Computed values

r2SCAN run on amorphous In-Ga-Zn oxide (In:Ga:Zn = 1:3:2), Ga atom (bonded to 4 O; 3.80 Å from the defect) at an O vacancy holding one H (charge -1; as H on metal; the missing O was bonded to 2 Ga and 1 Zn; nearest metals Ga at 1.5 Å, Ga at 1.6 Å, Zn at 2.0 Å, Ga at 3.5 Å and Zn at 3.5 Å) (remark: such values missed their lab check; a learned potential made the glass; metals trap two of the electrons, and in HSE06 such forms are almost never as stable as charge +1) finished: C_Q(⁷¹Ga) = -14.6 MHz, quadrupolar asymmetry parameter ηQ = 0.67
HSE06 on r2SCAN geometries run on amorphous-phase Ga2O3, Ga atom (bonded to 5 O; 3.86 Å from the defect) at an O vacancy with one H 2.4 Å away (charge -1; as H on metal; the missing O was bonded to 4 Ga; the metals nearest to the vacant site are Ga at 1.2 Å, Ga at 1.5 Å, Ga at 3.2 Å, Ga at 3.4 Å and Ga at 3.4 Å) (remark: such values missed their lab check; a learned potential made the glass; metals trap two of the electrons) finished: C_Q(⁷¹Ga) = 14.9 MHz
LAK on r2SCAN geometries run on amorphous Ga-Zn-O with Ga:Zn = 1:1, Ga atom (bonded to 4 O; 3.54 Å from the defect) at an O vacancy holding one H (charge +1; as H on metal; the missing O was bonded to 1 Ga and 2 Zn; nearest metals Zn at 1.6 Å, Zn at 1.9 Å, Ga at 2.8 Å, Ga at 3.2 Å and Ga at 3.4 Å) (remark: such values missed their lab check; a learned potential made the glass; includes a lasting rearrangement of the glass) finished: C_Q(⁷¹Ga) = -14.0 MHz
HSE06 on r2SCAN geometries run on amorphous indium gallium zinc oxide with an atomic ratio of In:Ga:Zn = 3:2:1, Ga atom (bonded to 4 O; 3.34 Å from the defect) at interstitial H (charge -1; as H on metal; nearest metals In at 1.8 Å, In at 1.9 Å, In at 2.7 Å, In at 3.0 Å and Zn at 3.2 Å) (remark: such values missed their lab check; a learned potential made the glass; usually not the lowest form at this charge) finished: C_Q(⁷¹Ga) = 19.0 MHz
HSE06 on r2SCAN geometries run on amorphous In-Ga-O with In:Ga = 1:5, Ga atom (bonded to 5 O; to 4 O without the defect; 2.69 Å from the defect) at interstitial H (charge -1; as a hydroxyl; nearest metals Ga at 2.3 Å, Ga at 2.5 Å, Ga at 2.6 Å, Ga at 2.7 Å and Ga at 2.7 Å) (remark: such values missed their lab check; a learned potential made the glass; metals trap two of the electrons, and in HSE06 such forms are almost never as stable as charge +1; includes a lasting rearrangement of the glass) finished: C_Q(⁷¹Ga) = -24.5 MHz
LAK on r2SCAN geometries run on amorphous Ga-Zn-O with Ga:Zn = 5:1, Ga atom (neighbours O at 1.95, 1.98, 2.07, 2.12 and 2.13 Å; H at 1.71 Å; nearest metal Ga at 2.69 Å; 1.71 Å from the defect) at an O vacancy holding two H (charge 0; as two H on metals; the missing O was bonded to 3 Ga; nearest metals Ga at 1.7 Å, Ga at 1.9 Å, Ga at 2.1 Å, Zn at 2.9 Å and Ga at 3.0 Å) (remark: such values missed their lab check; a learned potential made the glass) finished: C_Q(⁷¹Ga) = 18.2 MHz, quadrupolar asymmetry parameter ηQ = 0.86
r2SCAN with semicore states run on amorphous In-Ga oxide (In:Ga = 1:2), Ga atom (bonded to 4 O at 1.80 to 1.93 Å), defect-free, quenched sample 4 (remark: such values missed their lab check; a learned potential made the glass) finished: C_Q(⁷¹Ga) = -25.1 MHz
LAK on r2SCAN geometries run on amorphous indium gallium zinc oxide with an atomic ratio of In:Ga:Zn = 1:4:1, Ga atom (bonded to 4 O; 2.25 Å from the defect) at an O vacancy with one H 2.5 Å away (charge +1; as H on metal; the missing O was bonded to 3 Ga; the metals nearest to the vacant site are Ga at 1.8 Å, Ga at 2.2 Å, Ga at 2.3 Å, Zn at 2.8 Å and Ga at 3.1 Å) (remark: such values missed their lab check; a learned potential made the glass) finished: C_Q(⁷¹Ga) = 30.9 MHz
HSE06 on r2SCAN geometries run on amorphous Ga-Zn-O with Ga:Zn = 2:1, Ga atom (bonded to 4 O; 3.39 Å from the defect) at an O vacancy with one H 2.6 Å away (charge -1; as H on metal; the missing O was bonded to 3 Ga; the metals nearest to the vacant site are Ga at 1.4 Å, Ga at 1.6 Å, Ga at 2.2 Å, Ga at 3.4 Å and Zn at 3.4 Å) (remark: such values missed their lab check; a learned potential made the glass; metals trap two of the electrons) finished: C_Q(⁷¹Ga) = 20.1 MHz
r2SCAN run on amorphous In-Ga-O with In:Ga = 2:1, Ga atom (bonded to 4 O; 2.51 Å from the defect) at an O vacancy with one H 4.4 Å away (charge +1; as H on metal; the missing O was bonded to 1 In and 2 Ga; the metals nearest to the vacant site are Ga at 2.1 Å, Ga at 2.5 Å, In at 2.7 Å, In at 3.1 Å and Ga at 3.2 Å) (remark: such values missed their lab check; a learned potential made the glass) finished: C_Q(⁷¹Ga) = -19.0 MHz, quadrupolar asymmetry parameter ηQ = 0.85